Pb8SiC7 [P3m1, trigonal], at 2 GPa by r2SCAN+rVV10 -> unit cell dimension a 3.253 Å, length of lattice vector c 32.84 Å, volumetric mass density 9.768 g/cm³, mean NN distance 2.116 Å, first-shell ⟨d⟩ at the Pb site 2.297 Å
AuCu2GeTe4 [I-42m, tetragonal] by r²SCAN -> unit cell dimension a 6.059 Å, length of lattice vector c 11.94 Å, volumetric mass density 6.870 g/cm³, mean NN distance 2.582 Å, shortest Te–neighbor distance in the first coordination shell 2.551 Å, maximum first-shell bond length around tellurium 2.703 Å
Rb4KI5 [Immm, orthorhombic] by PBEsol -> unit cell dimension a 5.118 Å, b-axis length 7.251 Å, length of lattice vector c 25.62 Å, volumetric mass density 3.547 g/cm³, mean NN distance 3.597 Å
Y3ScGa2Se6 [Cm, monoclinic] by r²SCAN -> unit cell dimension a 6.988 Å, b-axis length 12.06 Å, length of lattice vector c 7.297 Å, volumetric mass density 5.269 g/cm³, mean NN distance 2.807 Å, ∠(a, c) of the conventional cell 108.6 degrees
Li7Mn5O12 [P2/m], -2% biaxial strain in the (100) plane by PBEsol -> unit cell dimension a 4.893 Å, b-axis length 8.264 Å, length of lattice vector c 4.900 Å, volumetric mass density 4.545 g/cm³, mean NN distance 1.927 Å, shortest Mn–neighbor distance in the first coordination shell 1.873 Å
Sn7S6Se [R-3, rhombohedral] by PBEsol -> unit cell dimension a 10.79 Å, length of lattice vector c 10.01 Å, volumetric mass density 5.440 g/cm³, mean NN distance 2.852 Å, shortest S–neighbor distance in the first coordination shell 2.842 Å, maximum first-shell bond length around sulfur 2.909 Å
Mg3MoN4 [Pmn21], +0.75% biaxial strain in the (010) plane by HSE06 -> unit cell dimension a 6.761 Å, b-axis length 5.766 Å, length of lattice vector c 5.264 Å, volumetric mass density 3.640 g/cm³, mean NN distance 1.932 Å, shortest Mo–neighbor distance in the first coordination shell 1.835 Å
Mn2FeGe [P4/mmm] by PBEsol -> unit cell dimension a 3.627 Å, length of lattice vector c 3.539 Å, volumetric mass density 8.503 g/cm³, mean NN distance 2.534 Å